Simulation summary

compound & symmetry & system & method & remark & result \\
\hline
amorphous In2O3 & - & In atom (bonded to 6 O at 2.12 to 2.28 Å), defect-free, quenched sample 7 & DFT-r2SCAN & such values missed their lab check, which had only other elements; a learned potential made the glass & quadrupole coupling constant C_Q of ¹¹⁵In 199 MHz; EFG asymmetry parameter η 0.61 \\
diamond cubic Si & Fd-3m & As on Si's site next to interstitial Si, net spin 1 μB at charge 0 and 0 μB at charge -1 & HISS & it has rearranged away from the named sites; such values missed their lab check & PL FWHM (0 K, hole capture, initial charge -1) 0.02 eV \\